Formula  Space group  System  Theory  Remark  Result
ZnInGaO4  R3m  Nb on Ga's site, with the pure elements as reservoirs  r²SCAN with HSE06 band edges  not checked against measurements  formation energy ΔE_f with the Fermi level at the center of the bandgap -3.26 eV; stable charge state q at midgap E_F 2 e
wurtzite GaN  -  Hf_Ga, each chemical potential set to the energy per atom of the pure element  HSE  a hybrid suits this metal reservoir poorly; not checked against measurements  formation energy ΔE_f with the Fermi level at the center of the bandgap -2.04 eV; stable charge state q at midgap E_F 1 e; formation energy at the VBM for charge state +1 -3.64 eV